Task: estimate the PBEsol result for Cr2Ru3Ir3 (Fmmm, No. 69) (remark: doubtful: the cell and its end members may not have kept one structure).
Answer: energy of mixing from CrIr3 and CrRu3 in the Pm-3m structure -32.26 meV/atom